DFT results

Q: What does rev-vdW-DF2 give for the reaction HF* → F* + H* on Si-terminated MnP-type RhSi(011) (axes b < a < c) precovered with 10.1 F per nm² (1.58 nm² cell) (remark: the layer has a lower arrangement that the search missed; the surface itself rearranges; counts from the reactant's rearranged layer; the top may be too high, as its layer is in a higher form than the reactant's; may include a further rebuilding of the surface)?
A: The TS F···H distance (bond cleavage) is 1.17 Å, the transition-state imaginary-mode wavenumber with immobile slab atoms, sign dropped is 689 1/cm, the net QTAIM charge on the adsorbate in the transition state is -0.30 e and the ZPE correction to the forward barrier is -0.16 eV.